Computed values

Calculations on orthorhombic Ag3AsS4 in Pmn2_1, No. 31 with the Bethe-Salpeter equation for an X-ray absorption spectrum (on r2SCAN's bands) (remark: at one of S's 3 sites) yield a BSE absorption cross-section at the first S K-edge peak of 0.24 Mb.

Calculations on enargite-type Cu3PS4 with the Bethe-Salpeter equation for an X-ray absorption spectrum (on r2SCAN's bands) (remark: at one of S's 3 sites) yield a BSE absorption cross-section at the first S K-edge peak of 0.25 Mb.

Calculations on orthorhombic AgCd2GaS4 in Pmn2_1, No. 31 with the Bethe-Salpeter equation for an X-ray absorption spectrum (on r2SCAN's bands) (remark: at one of S's 3 sites) yield a BSE absorption cross-section at the first S K-edge peak of 0.27 Mb.

Calculations on monoclinic S in C2/c, No. 15 with the Bethe-Salpeter equation for an X-ray absorption spectrum (on r2SCAN's bands) (remark: at one of S's 8 sites) yield a BSE absorption cross-section at the first S K-edge peak of 0.68 Mb.

Calculations on orthorhombic PrSmS3 in Pnma, No. 62 with the Bethe-Salpeter equation for an X-ray absorption spectrum (on r2SCAN's bands) (remark: at one of S's 3 sites) yield a BSE absorption cross-section at the first S K-edge peak of 0.20 Mb.

With the Bethe-Salpeter equation for an X-ray absorption spectrum (on r2SCAN's bands), we obtain for Ge4Se3S in Pmn21 a BSE absorption cross-section at the first S K-edge peak of 0.39 Mb.

With the Bethe-Salpeter equation for an X-ray absorption spectrum (on r2SCAN's bands), we obtain for monoclinic Ag2CdSiSeS3 in Cm, No. 8 a BSE absorption cross-section at the first S K-edge peak of 0.25 Mb.

With the Bethe-Salpeter equation for an X-ray absorption spectrum (on r2SCAN's bands), we obtain for tetragonal AgAlSnS4 in I-4, No. 82 a BSE absorption cross-section at the first S K-edge peak of 0.21 Mb.

With the Bethe-Salpeter equation for an X-ray absorption spectrum (on r2SCAN's bands), we obtain for RbHS3 in P21 (remark: at one of S's 3 sites) a BSE absorption cross-section at the first S K-edge peak of 0.35 Mb.

Calculations on orthorhombic HgZn2S3 in Cmc2_1, No. 36 with the Bethe-Salpeter equation for an X-ray absorption spectrum (on r2SCAN's bands) yield a BSE absorption cross-section at the first S K-edge peak of 0.14 Mb.

Calculations on Ag2HgSnSe2S2 in C2 with the Bethe-Salpeter equation for an X-ray absorption spectrum (on r2SCAN's bands) yield a BSE absorption cross-section at the first S K-edge peak of 0.18 Mb.

Calculations on monoclinic SiTeS in C2/m, No. 12 with the Bethe-Salpeter equation for an X-ray absorption spectrum (on r2SCAN's bands) yield a BSE absorption cross-section at the first S K-edge peak of 0.24 Mb.